Calculated properties

At the r²SCAN (VASP) level, Ir_Ag at the (111) CTB in cubic Ag (space group No. 225) (vs. its position in the bulk host) (remark: not checked against measurements) shows a segregation energy in a hexagonally stacked layer 0.0 Å from the fault centre of 0.029 eV, a site energy ΔE in a cubic (ABC) stacking environment, 2.4 Å from the central plane of the planar defect of 0.019 eV and a site energy ΔE in a cubic (ABC) stacking environment, 4.8 Å from the central plane of the planar defect of 0.000 eV. According to PBEsol on rescaled r²SCAN geometries (VASP), Mn_In at the (111) intrinsic stacking fault in cubic InAs (space group No. 216) (charge state -1, relative to its bulk site on the lower-energy side of the polar fault) (remark: not checked against measurements; uncertain by about 0.005 eV from the potential step across the fault) has a site energy at 0.4 Å from the fault center toward the cation face (hexagonal stacking) of 0.020 eV and a site energy E_site in hexagonal (ABA) stacking at a distance of 3.1 Å from the central plane of the fault in the anion-face direction of 0.001 eV. At the PBEsol on rescaled r²SCAN geometries (VASP) level, Sn_B at the (111) CTB in cubic BP (space group No. 216) (rotation twin, q = +1, ΔE = E(defect at twin) − E(defect in bulk on the polar fault's lower-energy side)) (remark: not checked against measurements; uncertain by about 0.005 eV from the potential step across the fault) shows a site energy E_site in hexagonal (ABA) stacking at a distance of 1.0 Å from the central plane of the fault in the anion-face direction of -0.143 eV and an E_site at d = 1.6 Å from the fault center (cation-face side, cubic layer) of -0.053 eV. According to PBEsol on rescaled r²SCAN geometries (VASP), N on As's site at the coherent twin boundary on (111) in BAs (space group F-43m) (a rotation twin, charge 0, relative to its site in the bulk) (remark: not checked against measurements) has a site energy at 1.1 Å from the fault center toward the cation face (hexagonal stacking) of 0.085 eV, a relative defect energy ΔE at a cubic (k) site 1.7 Å from the fault mid-plane towards the anion-polar face of 0.007 eV and a relative defect energy ΔE at a cubic (k) site 4.5 Å from the fault mid-plane towards the anion-polar face of 0.003 eV.